DFT results

bare Cu(100), ordered monolayer of the thiol C11H22S (R-SH → RS* + ½ H2, R = undec-10-enyl), 4.51 molecules per nm², 2 per cell
functional: rev-vdW-DF2
remark: without the metal adatoms that real thiolates bind
number of tail bonds in the gauche conformation: 0 per cell
average number of molecule–surface bonds: 4 per molecule
mean d(S_mol–Cu_surf): 2.35 Å